Simulation summary

compound; symmetry; case; method; result
SrPd3O6; Cmmm; temperature: 300; Boltzmann equation in PBEsol; "mean relative phonon linewidth at 300 K (BTE, PBEsol) 0.67 %; relative contribution of phonon coherences to the lattice thermal conductivity at 300 K (BTE, PBEsol) 0.72 %"
MgCo2Mn2O8; Imm2; temperature: 300; Boltzmann equation in PBEsol; "mean relative phonon linewidth at 300 K (BTE, PBEsol) 0.55 %; relative contribution of phonon coherences to the lattice thermal conductivity at 300 K (BTE, PBEsol) 0.58 %"
Li4NpO5; I4/m; temperature: 300; Boltzmann equation in PBEsol; "mean relative phonon linewidth at 300 K (BTE, PBEsol) 7.24 %; relative contribution of phonon coherences to the lattice thermal conductivity at 300 K (BTE, PBEsol) 12.46 %"
Tl2SiSe3; P-1; temperature: 300; Boltzmann equation in PBEsol; mean relative phonon linewidth at 300 K (BTE, PBEsol) 14.06 %
Ni4Nb2O9; P-3c1; temperature: 300, grain: 20; Boltzmann equation in PBEsol; "mean relative phonon linewidth at 300 K (BTE, PBEsol) 2.78 %; relative contribution of phonon coherences to the lattice thermal conductivity at 300 K (BTE, PBEsol) 9.02 %"
Hg2CdTe3; Cc; temperature: 300; Boltzmann equation in PBEsol; mean relative phonon linewidth at 300 K (BTE, PBEsol) 4.28 %
Hg4TeSe2S; I-42m; temperature: 300; Boltzmann equation in PBEsol; "mean relative phonon linewidth at 300 K (BTE, PBEsol) 5.88 %; relative contribution of phonon coherences to the lattice thermal conductivity at 300 K (BTE, PBEsol) 11.33 %"
Bi3ScO6; R-3; temperature: 300; Boltzmann equation in PBEsol; mean relative phonon linewidth at 300 K (BTE, PBEsol) 9.22 %
Mo3Se3Br; R-3; temperature: 300; Boltzmann equation in PBEsol; "mean relative phonon linewidth at 300 K (BTE, PBEsol) 0.92 %; relative contribution of phonon coherences to the lattice thermal conductivity at 300 K (BTE, PBEsol) 1.80 %"
Ba3Ga3N5; C2/c; temperature: 300; Boltzmann equation in PBEsol; "mean relative phonon linewidth at 300 K (BTE, PBEsol) 2.49 %; relative contribution of phonon coherences to the lattice thermal conductivity at 300 K (BTE, PBEsol) 28.84 %"
Rb2Tl2V2O7; P-3m1; temperature: 300; Boltzmann equation in PBEsol; mean relative phonon linewidth at 300 K (BTE, PBEsol) 12.85 %
BiTiRuO6; P312; temperature: 300; Boltzmann equation in PBEsol; "mean relative phonon linewidth at 300 K (BTE, PBEsol) 3.09 %; relative contribution of phonon coherences to the lattice thermal conductivity at 300 K (BTE, PBEsol) 11.50 %"
Tl2MgSnTe4; I-42m; temperature: 300; Boltzmann equation in PBEsol; mean relative phonon linewidth at 300 K (BTE, PBEsol) 8.06 %